Computed values

tetragonal strontium titanate [I4/mcm], Tc_Ti, charge -1, spin 1, about C2h symmetry, nucleus: Tc with 6 O at 1.98 to 2.02 Å, part of the defect and with the most spin by PBEsol on HSE06 geometries (remark: not checked against measurements; some of the distortion may be the host's own) => eQV_zz/h for the technetium-99 nucleus -15.3 MHz
β-silicon nitride, Tc_Si, charge -2, spin 1/2, about C1 symmetry, nucleus: Tc with 5 N at 1.96 to 2.45 Å, part of the defect and with the most spin by hybrid DFT (HSE06) (remark: not checked against measurements) => eQV_zz/h for the technetium-99 nucleus 47.8 MHz, EFG asymmetry parameter η 0.56